Calculated properties

[PBEsol on HSE06 geometries] HfO2 (hafnium oxide) in Pca21, No. 29, Va_O defect, charge +1, spin 1/2, on the O site with 3 Hf at a mean 2.10 Å, about C1 symmetry, nucleus: O with 4 Hf at 2.09 to 2.34 Å, 4.49 Å from the atom with the most spin (remark: the electron may be partly the host's own; the sign means little, as η is near 1): nuclear quadrupole coupling constant of ¹⁷O = 0.92 MHz
[r2SCAN on HSE06 geometries] α-alumina in R-3c, No. 167, Mg_Al defect, charge +1, spin 1, about C1 symmetry, nucleus: O with 4 Al at 1.88 to 2.04 Å, 6.87 Å from the atom with the most spin: nuclear quadrupole coupling constant of ¹⁷O = -1.45 MHz, integrated spin magnetization in the atom's Voronoi volume = 0.193 electrons
[PBEsol on HSE06 geometries] quartz (silica) in P3221, No. 154, Cu_i defect, charge +2, spin 1/2, about C1 symmetry, nucleus: O with 2 Si at 1.65 to 1.67 Å and 1 Cu at 2.23 Å, 2.23 Å from the atom with the most spin (remark: the sign means little, as η is near 1): nuclear quadrupole coupling constant of ¹⁷O = 4.73 MHz
[r2SCAN on HSE06 geometries] InGaZnO4 (IGZO) in P2/m, No. 10, (Zn_Ga–Zn_Ga) defect complex, Ga and Zn ordered in rows, charge -1, spin 1/2, about Cs symmetry, nucleus: O with 1 Zn at 1.98 Å and 3 In at 2.17 Å, 2.87 Å from the atom with the most spin: nuclear quadrupole coupling constant of ¹⁷O = -0.52 MHz, integrated spin magnetization in the atom's Voronoi volume = 0.048 electrons
[r2SCAN on HSE06 geometries] B4 zinc oxide, (Cu_Zn–F_O) defect complex, charge +1, spin 1/2, about Cs symmetry, nucleus: O with 1 Cu at 1.90 Å and 3 Zn at 1.99 to 2.00 Å, 1.9 Å from the atom with the most spin: nuclear quadrupole coupling constant of ¹⁷O = -2.67 MHz, integrated spin magnetization in the atom's Voronoi volume = 0.126 electrons
[r2SCAN on HSE06 geometries] monoclinic zirconia in P21/c, No. 14, Zr_i defect, charge -1, spin 1/2, about C1 symmetry, nucleus: O with 4 Zr at 2.10 to 2.30 Å, 2.21 Å from the atom with the most spin: nuclear quadrupole coupling constant of ¹⁷O = -0.90 MHz, integrated spin magnetization in the atom's Voronoi volume = 0.050 electrons
[r2SCAN on HSE06 geometries] bixbyite indium oxide in Ia-3, No. 206, (Mg_In–Va_In) defect complex, charge 0, spin 1, on the In site with 6 O at a mean 2.18 Å and the In site with 6 O at a mean 2.19 Å, about C1 symmetry, nucleus: O with 1 O at 1.21 Å, with the most spin: nuclear quadrupole coupling constant of ¹⁷O = -9.50 MHz, integrated spin magnetization in the atom's Voronoi volume = 0.915 electrons
[PBEsol on HSE06 geometries] rutile TiO2 in P42/mnm, F on O's site, charge 0, spin 1/2, about Cs symmetry, nucleus: O with 3 Ti at 1.88 to 2.02 Å, 2.02 Å from the atom with the most spin (remark: the sign means little, as η is near 1): nuclear quadrupole coupling constant of ¹⁷O = 0.98 MHz